Computed values

crystal  space group  functional  result
PdPtS4  C2/m  r²SCAN+rVV10  volume 20 Å³ per atom
Ti₂VCl₆  C2/m, No. 12  r²SCAN+U+rVV10  exfoliation energy 12.9 meV/Å²; exfoliation energy 50 meV/atom; layer ionisation energy 5.31 eV; layer electron affinity 3.17 eV